Calculated properties

BaSc2Te4O12 (space group P-1, no. 2) | HSE06 | formation energy per atom: -2.04 eV/atom
orthorhombic perovskite YScO3, +1.5% [100] uniaxial strain | r2SCAN | lowest photon energy hν with α ≥ 10 μm⁻¹: 5.379 eV | R at 589 nm: 12.94 % | real refractive index (589 nm): 2.124 | optical extinction coefficient at a wavelength of 589 nm: 0.000 | real refractive index (193 nm): 2.824 | optical extinction coefficient at a wavelength of 193 nm: 0.982